Calculated properties

PbAlLa₆ (space group P4/mmm, No. 123) was studied in r²SCAN, where its ΔHf equals -0.36 eV atom⁻¹.
Within SevenNet-l3i5 (machine-learned potential), InRuSn4 (space group I4/mcm) is found to have a lowest zone-center optical phonon frequency (negative if imaginary) of -30.76 cm^-1.